According to ωB97X-D3(BJ), the reactant complex (RC) for MoO2Br2 + HOSiH2OSiH2OH → MoO2(OSiH2OSiH2OH)Br + HBr in the gas phase (singlet; path: proton relay through the neighboring OH; second reactant: a molecular model of a pair of neighbouring silanols; surface modeled: silica) has a S − ΣS(free reactants) at 298 K, 1 bar of -213.5 J/(mol K), a Mo–O distance for the extra bond between the two reactants of 2.40 Å, a Mo-O Mayer bond order (extra bond between the reactants) of 0.22 and a Hirshfeld fragment charge (first reactant) of -0.14 e.

According to r2SCAN+rVV10, the reaction Hf(NMe2)4 → HfC8H24N4(H)* (in which the surface's O-H bond parts, with what it took from the surface in brackets; Hf(NMe2)4 = tetrakis(dimethylamido)hafnium) at a full inhibitor layer of butylamine (bound by BuNH2 + OH* → C4H10N* + H2O; 4.2 per nm²) on amorphous HfO2 surface with an OH density of 6.7 nm⁻² (cell footprint 1.19 nm²) (remark: an unconfirmed saddle; one patch of a glass that a learned potential made) has an atoms-in-molecules (AIM) charge of the reacting O atom at the transition state of -1.34 e, an atoms-in-molecules (AIM) charge of the reacting H atom at the transition state of 0.55 e and an atoms-in-molecules (AIM) charge of the reacting N atom at the transition state of -1.24 e.